First-principles data

When CeAcF6 (space group P21/m) is calculated with PBEsol, the ΔE_f is -4.1 eV/atom.